Calculated properties

gaseous ScCl2(NMe2)⁻, doublet, anion of: dichloro(dimethylamido)scandium
functional: ωB97X-D3(BJ)
Sc Hirshfeld charge: 0.22 e
Hirshfeld partial charge on each chlorine atom: -0.41 e
NMe₂ fragment Hirshfeld charge: -0.40 e
Sc Hirshfeld spin population: 0.93
unpaired spin population on each chlorine from Hirshfeld analysis: 0.02
Hirshfeld spin density on the NMe2 ligand: 0.03